crystal; space group; method; calculated G0W0 band gap without excitonic effects [eV]
Li4(OH)3Br; P21/m; G₀W₀@r2SCAN, before the exciton; 8.19
Y2MoO6; P212121; G₀W₀@r2SCAN, before the exciton; 4.36
scheelite-type BaMoO4; I41/a; G₀W₀@r2SCAN, before the exciton; 6.60
ordered Mg0.5Cd0.5Se; P-4m2; G₀W₀@r2SCAN, before the exciton; 3.08
Ba2ZnWO6; Fm-3m; G₀W₀@r2SCAN, before the exciton; 4.81
Zn3Al2Te6; R3; G₀W₀@r2SCAN, before the exciton; 2.96
KLiTiF6; Pnma; G₀W₀@r2SCAN, before the exciton; 9.34
ordered Ta0.5Nb0.5O2; I41; G₀W₀@r2SCAN, before the exciton; 0.93
CaAl2O4; C2221; G₀W₀@r2SCAN, before the exciton; 6.81
BaSn3S4; P21/m; G₀W₀@r2SCAN, before the exciton; 1.76
Ca2ZnO3; Cmc21; G₀W₀@r2SCAN, before the exciton; 4.65
Al4SiC4; Pnma; G₀W₀@r2SCAN, before the exciton; 2.33